Simulation summary

[DD-r2SCAN + one-dimensional multiphonon theory with HSE06 coupling] 4H-SiC, Cl substitutional on C next to a vacancy on the C sublattice, both defect sites at hexagonal (h) C positions, net magnetization 1 μB in charge state +2 and 0 μB in charge state +1, with charge state +2 in a metastable structure (remark: such values missed their lab check badly, and real capture can be far faster): direct multiphonon capture cross-section at 300 K (hole capture at charge +1) = 4.5e-21 cm²
[HSE06 on r2SCAN+rVV10 geometries] monoclinic P21/c Hf0.5Zr0.5O2 with 6.25% cation-site La doping and 1.56% of O sites vacant for charge compensation, epitaxially strained to the (001) plane of the polar phase at 0% biaxial strain, in its own lowest-energy orientation, single Hf15Zr15La2O63 SQS (remark: not checked against measurements): highest filled level relative to the polar Pca21 film's (aligned at the anions) = -0.03 eV, lowest empty level relative to the polar Pca21 film's (aligned at the anions) = 0.03 eV
[r2SCAN+rVV10] antipolar orthorhombic (Pbca) HfO2 with Ba on 3.12% of the cation sites and compensating vacancies on 1.56% of the O sites, clamped to the polar phase's (111) plane at 0% biaxial strain, in its own lowest orientation, one quasi-random Hf31BaO63 cell (remark: not checked against measurements): energy relative to the polar Pca21 film = -19.1 meV per formula unit
[LAK on r2SCAN geometries] low-density a-InGaZnO4 model with ρ = 5.53 g·cm⁻³, In atom (neighbours O at 2.06, 2.07, 2.13, 2.20 and 2.40 Å; nearest metal Ga at 3.14 Å; 5.38 Å from the defect) at an O vacancy holding one H (charge 0; as H on metal; the missing O was bonded to 1 In, 1 Ga and 2 Zn; nearest metals Ga at 1.9 Å, Zn at 2.0 Å, In at 2.2 Å, Zn at 2.7 Å and Ga at 3.5 Å) (remark: a learned potential made the glass; it may ionize in a larger cell; this form is never the stable one in HSE06): net s spin on the atom (in its PAW sphere) = 0.005 electrons, net p spin on the atom (in its PAW sphere) = 0.001 electrons, net d spin on the atom (in its PAW sphere) = 0.000 electrons
[r2SCAN+rVV10] aluminum- and fluorine-doped tetragonal ZrO2 (space group P42/nmc) with Al on 6.25% of the cation sites and F on 3.12% of the anion sites, unstressed, disorder represented by a single Zr30Al2O62F2 quasirandom cell (remark: this method missed its lab check): mean static permittivity (at fixed strain) = 39.1, lowest principal static permittivity (at fixed strain) = 19.1, middle principal static permittivity (at fixed strain) = 48.1, highest principal static permittivity (at fixed strain) = 50.2
[r2SCAN+rVV10//rev-vdW-DF2] reaction SiH3SiH2* → SiH3* + SiH2* on Ru/Si-terminated CsCl-type RuSi(110) (remark: the same calculation in rev-vdW-DF2 missed its lab check; a bond is so stretched that an adsorbate may be little more than its pieces): activation barrier from the adsorbed reactant = 0.99 eV
[r2SCAN] amorphous mixed oxide of indium, gallium and zinc in the atomic proportions 1:1:2, Zn atom (bonded to 4 O; 3.60 Å from the defect) at an O vacancy holding two H (charge +2; as one H on metal and a hydroxyl; the missing O was bonded to 2 In and 2 Zn; nearest metals In at 2.0 Å, Zn at 2.5 Å, In at 2.8 Å, Zn at 3.1 Å and Zn at 3.5 Å) (remark: such values missed their lab check; a learned potential made the glass): quadrupole coupling C_Q of ⁶⁷Zn = 19.7 MHz, field-gradient asymmetry η = 0.14
[HSE06-D3(BJ)//r2SCAN+rVV10] a-SiO2 slab with 4.1 surface OH per nm², reaction O-H* + AlMe2(OiPr) → O-AlMe(OiPr)* + CH4 (AlMe2(OiPr) = isopropoxodimethylaluminium) at a full inhibitor layer of bis(dimethylamino)dimethylsilane (bound by SiMe2(NMe2)2 + H* → SiC4H12N* + C2H7N; 2.1 per nm²), less one molecule per cell,, 1.45 nm² supercell (remark: not checked against measurements; one patch of a glass that a learned potential made; the reference layer relaxed to a lower form; the slab has a lower form): transition-state energy (relative to the separated reactants) = -0.44 eV, activation barrier (from the adsorbed state) = 1.16 eV, shift of the transition-state energy by the inhibitor (inhibited less uninhibited surface, each at its best site) = 0.68 eV, reaction energy (from the separated reactants to the adsorbed products) = -1.86 eV, reaction energy (from the separated reactants to the separated products) = -1.75 eV
[scalar-relativistic CCSD(T)] Mn–Sr pair (neutral atoms, isolated), lowest-lying state found, unrestricted orbitals (remark: unlike r2SCAN's): net number of unpaired spins (0.35 Å apart) = 1
[RPBE//r2SCAN+rVV10] chlorinated monoclinic HfO2(-111), with 2.3 terminal Cl and 6.9 bridging Cl per nm², etch step *HfCl2 + *O + HF(g) + H2O(g) → *HfCl2-F + *O-H + H2O(g) (HF splitting its H-F bond over HfCl2 and O, with H2O as the proton's relay), at a site where one Hf atom starts bonded to O at 1.98, O at 2.03, O at 2.06, O at 2.17, O at 2.31, Cl at 2.42, Cl at 2.73 Å, 1.31 nm² cell (remark: not checked against measurements; a barrierless path may exist; a better way to the gas may need less; a higher saddle may lie on the way; includes the strain of a crowded layer): overall barrier (largest rise from any state to a later one, desorption included) = 2.11 eV
[transition-state theory with Eckart tunneling on ωB97M-V//ωB97X-D3(BJ)] silylation channel of the gas-phase Co(CH2CHCH2)(CO)3 + SiH4 reaction leading to Co(SiH3)(CO)3 + CH3CHCH2 (remark: not checked against measurements; part of the path wasn't followed, so the barrier may be higher): log10 of the rate constant in cm³ molecule⁻¹ s⁻¹ (100 °C, high-pressure limit) = -26.4, log10 of the rate constant in cm³ molecule⁻¹ s⁻¹ (200 °C, high-pressure limit) = -23.6, log10 of the rate constant in cm³ molecule⁻¹ s⁻¹ (300 °C, high-pressure limit) = -21.7, log10 of the rate constant in cm³ molecule⁻¹ s⁻¹ (400 °C, high-pressure limit) = -20.3
[HSE06 on r2SCAN geometries] amorphous InZnO_x (In/Zn = 1/1), Zn atom (neighbours O at 1.96, 2.02 and 2.04 Å; nearest metal Zn at 2.78 Å; 1.72 Å from the defect) with the most spin in its sphere at an O vacancy (charge +1; the missing O was bonded to 1 In and 2 Zn; nearest metals Zn at 1.7 Å, Zn at 1.9 Å, In at 2.4 Å, In at 3.4 Å and Zn at 3.6 Å) (remark: a learned potential made the glass; it may ionize in a larger cell; this form is never the stable one in HSE06): net s spin on the atom (in its PAW sphere) = 0.090 electrons, net p spin on the atom (in its PAW sphere) = 0.066 electrons, net d spin on the atom (in its PAW sphere) = -0.003 electrons
[transition-state theory on rev-vdW-DF2//r2SCAN+rVV10] Si(110) at 1 ML H coverage (one H on every top-layer Si), reaction Si-H* + aniline → Si-NHPh* + H2, 1.25 nm² surface unit cell, gas-phase pressure of 10 Pa (remark: this method missed its lab check on sticking probabilities; with estimated vibrations): log10 of the net rate per site in s⁻¹, ignoring competing reactions (150 °C) = -19.9, log10 of the net rate per site in s⁻¹, ignoring competing reactions (250 °C) = -16.3, log10 of the net rate per site in s⁻¹, ignoring competing reactions (350 °C) = -13.8, log10 of the net rate per site in s⁻¹, ignoring competing reactions (450 °C) = -12.0
[vdW-DF2] MeSO3H adsorbed on bare TiN(100), molecular adsorption, coverage 0.86 nm⁻² (remark: the same calculation in r2SCAN+rVV10 missed its lab check; at best metastable, as a reacted form is lower in r2SCAN+rVV10): adsorption energy (negative if bound) = -0.76 eV
[HSE06 on r2SCAN geometries] amorphous InZnO_x (In/Zn = 1/2), In atom (bonded to 6 O at 2.13 to 2.34 Å), pristine structure from quench run 1 (remark: such values missed their lab check, which had only other elements; a learned potential made the glass): quadrupole coupling C_Q of ¹¹⁵In = -83 MHz
[transition-state theory on PBE0-D3(BJ) on r2SCAN+rVV10 geometries] organosilicate glass (SiCOH) with one methyl group to three Si (modelled as Si30C10O55H30), one NH3 molecule (remark: not checked against measurements; the glass is a bond-switching model; uncertain by an order of magnitude or more; a real film may be far more permeable; in some cells what the saddle joins is unconfirmed, or a lower path may be missing, or the top is approximate, as no saddle converged): log10 of the permeability in mol/(m s Pa) (dilute gas, 200 °C, median over 5 cells) = -18.8, log10 of the permeability in mol/(m s Pa) (dilute gas, 400 °C, median over 5 cells) = -17.5
[unimolecular rate theory on PBE0-D3(BJ)] gaseous NbBr4, 10 Pa partial pressure, N2 buffer gas at 100 Pa (remark: the same calculation in ωB97M-V missed its lab check on main-group rates): log10 of an upper bound on the total one-step unimolecular decomposition rate in s⁻¹ (100 °C) = -30.3, log10 of an upper bound on the total one-step unimolecular decomposition rate in s⁻¹ (200 °C) = -20.6, log10 of an upper bound on the total one-step unimolecular decomposition rate in s⁻¹ (300 °C) = -14.5, log10 of an upper bound on the total one-step unimolecular decomposition rate in s⁻¹ (400 °C) = -10.4
[rev-vdW-DF2] cyclo[CH2CH2CH2CH2CH2CH2] surface species on molybdenum (321): shortest bond from adsorbate C to surface Mo = 2.68 Å, shortest bond from adsorbate H to surface Mo = 2.11 Å, C-C bond length within the adsorbate = 1.53 Å
[PBEsol] a 3-atom Bi cluster on bare α-Al2O3(0001), unreacted with the surface (remark: the same calculation in r2SCAN+rVV10 missed its lab check; the flat form isn't level): energy of the heaped or upright form less the flat-lying form = 0.87 eV
[r2SCAN+rVV10] unsupported 6-cation-layer Hf0.5Zr0.5O2 (001) slab cleaved from the monoclinic P21/c phase, alternating planes of hafnium and zirconium, uptake of 1 HCl per 27 Å² cell on each face (remark: not checked against measurements; sensitive to the arrangement of H; the k-mesh can miss a band edge): ionisation energy (face with the higher vacuum level) = 7.69 eV, ionisation energy (face with the lower vacuum level) = 7.02 eV, electron affinity (face with the higher vacuum level) = 3.73 eV, electron affinity (face with the lower vacuum level) = 3.06 eV, computed band gap (counting any surface states) = 3.96 eV
[ωB97M-V//ωB97X-D3(BJ)] electron-induced heterolytic cleavage VF4 → VF3⁺ + F⁻ in the gas phase (remark: not checked against measurements; a structure keeps a stray imaginary mode): thermochemical threshold energy at 0 K = 11.40 eV
[BEEF-vdW on rescaled rev-vdW-DF2 geometries] As in place of one Ni atom 0.5 Å below the Ni/Si-terminated NiSi(111) surface, axes b < a < c, As relaxes off the site (remark: the same calculation in rev-vdW-DF2 missed its lab check on pure metals; reference state: metastable, as a structure with a displaced host atom lies over 1 eV lower): segregation energy (from the like site 4.0 Å deep, negative if this site is favored) = -2.50 eV
[r2SCAN+rVV10] a free-standing (001) film of 6 cation layers cut from polar orthorhombic (Pca21) ZrO2, polar axis c, with 1 × (Cl⁻ added on the positive face and H⁺ added on the negative face) per 27 Å² cell (remark: not checked against measurements): mean bond length in cation layer 1 (counted from the polarization's positive face) = 2.112 Å, mean bond length in cation layer 2 (counted from the polarization's positive face) = 2.163 Å, mean bond length in cation layer 3 (counted from the polarization's positive face) = 2.150 Å, mean bond length in cation layer 4 (counted from the polarization's positive face) = 2.150 Å, mean bond length in cation layer 5 (counted from the polarization's positive face) = 2.148 Å, mean bond length in cation layer 6 (counted from the polarization's positive face) = 2.110 Å
[PBEsol] Ru (space group P63/mmc), jump of one solute Mg atom into a neighboring Ru vacancy, 2.7 Å jump with fractional vector 1, 1, 0 (remark: not checked against measurements): energy barrier = 0.78 eV